r²SCAN gives MgO6Ta2 [C2/m, #12] (remark: doubtful) a conduction-band effective mass of 1.63 mₑ. vdW-DF-C09 gives KNa2YBr3Cl3 [P1] (remark: doubtful) a conduction-band effective mass of 4.12 mₑ. rev-vdW-DF2 gives NbTeI3 [P2/c] a conduction-band effective mass of 0.93 mₑ. r²SCAN predicts that Cd4SeTe4Zn [I-4m2, #119] has a conduction-band effective mass of 0.09 mₑ. HSE03 gives AlAsIn4P4 [I-4m2, #119] a conduction-band effective mass of 0.10 mₑ. r²SCAN gives Ba2BiNbO6 [C2/m] a conduction-band effective mass of 0.53 mₑ. rVV10 predicts that Br3CaTl [P2_1/m, #11] has a conduction-band effective mass of 0.58 mₑ. GGA-PBEsol predicts that CsLiMgS2 [I-4m2, #119] has a conduction-band effective mass of 0.46 mₑ. HSE06+D3 gives a two-dimensional structure of BrF6HgP [P1, #1] (2 ML) a conduction-band effective mass of 0.45 mₑ. GGA-PBEsol gives CdHg2Mg5Se8 [Cm, #8] a conduction-band effective mass of 0.09 mₑ. r2SCAN+SOC predicts that AlPtTa [F-43m, #216] has a conduction-band effective mass of 0.19 mₑ. TASK gives AuGaTe2 [Ibam, #72] a conduction-band effective mass of 0.17 mₑ.